Computed values

unsaturated bond on a Ga atom bonded to three N atoms, close to the interface of Al2O3 on Al0.25Ga0.75N(0001), 0.9 Å into the Al0.25Ga0.75N from interface 1, the Ga face, (0001), of Al0.25Ga0.75N against Al2O3, total charge 0, reaction: Ga-H + NH3 → Ga-NH2 + H2 by HISS (remark: one path at one site in one model; an end point may not be fully relaxed; not checked against measurements) -> transition-state energy relative to the isolated neutral passivated site and gas-phase NH3 2.05 eV, ΔE of the final state (reference: passivated site alone at q = 0 and free NH3) 1.35 eV